## CdZnSe₂ (P4̄m2), -1% biaxial strain in the (001) plane
DFT (PBEsol) results
remark: without LO-TO splitting
highest Γ-point phonon frequency: 205 cm^-1

## CaZnLaAg (P4mm)
r2SCAN+SOC results
calculated band gap Eg: 0.00 eV

## In₄Al₂P₃Sb₃ (P3m1)
HSE06 hybrid DFT results
calculated band gap Eg: 0.17 eV

## TiV₂Ga₃ (Cmmm)
DFT-LDA results
formation energy per atom: -0.34 eV per atom

## Cu2PtIn (I4/mmm)
DFT (PBEsol) results
incompressibility: 163 GPa

## Na2TlTaSe4 (I-42m)
DFT (PBEsol) results
remark: without LO-TO splitting
highest Γ-point phonon frequency: 266 cm^-1

## CoCuAl₂ (Imm2)
DFT (PBEsol) results
shear sound speed (polycrystalline): 2.904 km/s
elastic Debye temperature θD: 423.2 K

## In4GaBSb6 (C222)
DFT (PBEsol) results
lowest optical-branch frequency at the BZ center (negative for an imaginary mode): 35.17 cm^-1